Within r2SCAN meta-GGA, Ti6Ni7Ga16 (Fm-3m) (remark: metallic, and in good metals electrons carry most of the heat) is found to have an electronic thermal conductivity LσT at 300 K (Wiedemann–Franz) of 8.5 W/(m K), a B/G of 1.73, a compressional wave velocity of 5.71 km s⁻¹, a vt of 3.26 km s⁻¹, a Debye sound velocity vD of 3.63 km s⁻¹, a Debye temperature of 448 K and a lower limit of lattice thermal conductivity of 1.2 W/(m K).

Ni2SbTe2 (P6_3/mmc) was studied in r²SCAN+rVV10 (remark: metallic, and in good metals electrons carry most of the heat), where its κe at 300 K (Wiedemann–Franz, r2SCAN) equals 24 W/(m K), its B/G equals 2.09, its compressional wave velocity equals 3.36 km s⁻¹, its vt equals 1.82 km s⁻¹, its Debye sound velocity vD equals 2.03 km s⁻¹, its Debye temperature equals 220 K and its lower limit of lattice thermal conductivity equals 0.51 W/(m K).

Within r2SCAN meta-GGA, Pt2Si (I4/mmm) (remark: metallic, and in good metals electrons carry most of the heat) is found to have an electronic thermal conductivity LσT at 300 K (Wiedemann–Franz) of 170 W/(m K), a B/G of 3.03, a compressional wave velocity of 4.68 km s⁻¹, a vt of 2.24 km s⁻¹, a Debye sound velocity vD of 2.52 km s⁻¹, a Debye temperature of 301 K and a lower limit of lattice thermal conductivity of 0.82 W/(m K).

CoBe5 (F-43m) was studied in r2SCAN meta-GGA (remark: metallic, and in good metals electrons carry most of the heat), where its electronic thermal conductivity LσT at 300 K (Wiedemann–Franz) equals 46 W/(m K), its B/G equals 1.06, its compressional wave velocity equals 9.82 km s⁻¹, its vt equals 6.35 km s⁻¹, its Debye sound velocity vD equals 6.97 km s⁻¹, its Debye temperature equals 1038 K and its lower limit of lattice thermal conductivity equals 3.1 W/(m K).